Computed values

neutral complex [Ta(NH2O)(OH)4(H2O)] in water, pentagonal bipyramidal, singlet, ligand bound by 1 O on N and 1 amine N; ligand, in any protonation state: hydroxylamine by B3LYP-D4/C-PCM with 12 explicit outer waters => mean bond length from Ta to the ligand's O on N 2.034 Å, mean Ta–N_amine distance 2.198 Å, ⟨r(Ta–OOH)⟩ 1.992 Å, average Ta–OH₂ bond length 2.265 Å, count of donated hydrogen bonds to outer-sphere water 6, count of accepted hydrogen bonds from outer-sphere water 6